Simulation summary

Within r²SCAN, 4H-SiC (P63mc) with Ti on 6.25% of the C sites (3.0×10²¹ cm⁻³) (periodic array of neutral dopants, site beside 4 Si (quasi-cubic), at the undoped r2SCAN lattice, site symmetry m, no spin-orbit coupling) (remark: not checked against measurements; the structure may be peculiar to so small a cell) is found to have a calculated band centre of the second-lowest impurity band in the band gap above the VBM of 1.67 eV, a calculated bottom of impurity band 2 in the band gap, counted from lowest, above the valence-band edge of 1.56 eV, a calculated upper edge of the second-lowest dopant-induced band in the band gap above the valence-band maximum of 1.90 eV, a filling of the second-lowest impurity band in the gap of 100 %, a Ti weight of the second-lowest in-gap impurity band of 46 % and a Ti-neighbor share of the second-lowest in-gap impurity band of 25 %.